SiSeS (P-4m2); DFT (LDA); computed energy gap 0.3 eV
Li2HfZr3N6 (Cm), at 4 GPa; DFT-PBEsol; computed energy gap 1.7 eV
RbScTe<sub>2</sub> (R-3m); MS1; E<sub>form</sub> -1.4 eV atom⁻¹
In2Ga2STe3 (P3m1); HSE06+D3(BJ); computed smallest direct gap 0.992 eV
LiNiC<sub>2</sub>O<sub>6</sub> (R-3); DFT-r2SCAN; volume per atom 9 Å^3/atom
antiperovskite FeCo<sub>3</sub>N, +2.4% uniaxial strain along [110]; DFT (LDA); magnetic moment 1.4 μB per atom
BaLaFeRuO6 (I-4); SevenNet-0 (machine-learned potential); volume per atom 13 Å^3/atom
NbSBr2 (C2); rev-vdW-DF2; E<sub>form</sub> -1.1 eV atom⁻¹
Mn2Co2Al7 (C2/m), +2% biaxial strain in the (001) plane; DFT-r2SCAN; a 6.345 Å; lattice parameter b 7.863 Å; lattice parameter c 6.376 Å; ρ 4.491 g/cm3; average nearest-neighbor distance ⟨d<sub>NN</sub>⟩ 2.467 Å; shortest Al–X distance (X in the first shell) 2.446 Å
VTe (vanadium monotelluride) (Cmcm), +2% biaxial strain in the (001) plane; PBEsol+DMFT; largest long-lived d-shell local moment in the paramagnetic state 2.474 μB; largest unscreened (instantaneous) d-shell local moment 2.820 μB
Cu<sub>2</sub>HgGa<sub>2</sub>S<sub>5</sub> (Cm); DFT-r2SCAN; ρ 5.230 g/cm3; average nearest-neighbor distance ⟨d<sub>NN</sub>⟩ 2.298 Å; a 19.91 Å; lattice parameter b 3.785 Å; lattice parameter c 5.489 Å; β (conventional cell) 105.6 deg
CoZr4N5 (I4/m), no spin; DFT (LDA) (remark: doubtful: it includes the strain energy of another functional's geometry); energy relative to the ferromagnetically initialized state 289.0 meV per Co atom
Ti<sub>6</sub>MoCu (I4/mmm); r2SCAN+SOC; near-Fermi-level density of states (DOS, window half-width ≈ 0.4 eV) 1.194 states/eV per atom
PdPt<sub>3</sub>Si<sub>8</sub> (Pm-3m); DFT-PBEsol; volume per atom 16 Å^3/atom
Hf<sub>2</sub>TiS<sub>4</sub>Se<sub>2</sub> (Cm), +1% biaxial strain in the (001) plane, other dimensions held; MACE-MPA-0+D3(BJ) (machine-learned potential); strain energy E<sub>s</sub> 2.189 meV atom⁻¹; mean in-plane stress σ<sub>∥</sub> (positive = tensile) 1.600 GPa
Ba<sub>2</sub>FeF<sub>6</sub> (I4/mmm); PBEsol+DMFT; largest long-lived d-shell local moment in the paramagnetic state 3.903 μB; largest unscreened (instantaneous) d-shell local moment 3.915 μB